1. C2TaTi (#166): PBE lattice parameter a 3.125 Å, unit-cell edge length c 30.48 Å, crystal density 9.770 g/cm³, ⟨d_NN⟩ 2.200 Å
2. SnGeSi14 (P-42m): LDA (remark: doubtful: it includes the strain energy of another functional's geometry) formation enthalpy 0.05 eV atom⁻¹
3. anatase-type O2Zr (#141): TPSS (remark: doubtful: it includes the strain energy of another functional's geometry) formation enthalpy -3.48 eV atom⁻¹; vs experiment: O2Zr (phase not stated): formation enthalpy = -1080 kJ/mol, or -3.731 eV/atom (298 K)
4. C6Si5Sn (#146): GW (G0W0 from PBEsol) calculated direct band gap 3.465 eV